Computed values

We ran GGA-PBEsol on Li3Ga2AlSO5 (P1) and found that its mean electron effective mass is 0.39 electron masses.
When Cs3KAg4Ti2Te8 (Amm2) is calculated with r²SCAN, the mean electron effective mass is 1.03 electron masses.
We ran WC on HfZrTi2S8 (P2) (remark: doubtful: the gap is so narrow that the bands may be inverted) and found that its mean electron effective mass is 1.37 electron masses.
When Ga3Al3As4P2 (P1) is calculated with revPBE+D3(BJ) (remark: doubtful), the mean electron effective mass is 0.37 electron masses.